[HSE06] SiGe (P-3m1): calculated bandgap energy = 0.56 eV [lab value: Si0.5Ge0.5 (alloy, amorphous): optical gap = 1.43 eV (film, hydrogenated a-Si,Ge:H, about 50 at.% Ge, magnetron sputtered, Tauc plot)]
[PBEsol] MgZnSe2 (R-3m): calculated bandgap energy = 0.30 eV
[PBE+U] Cu2InScO4 (P2/m), same cell size and shape as Cu2InAlO4: calculated bandgap energy = 1.83 eV
[HSE06@PBE] K2Sb2Al2O7 (P-3m1), sheared by +1.2% between the [1-100] and [0001] axes: calculated bandgap energy = 4.46 eV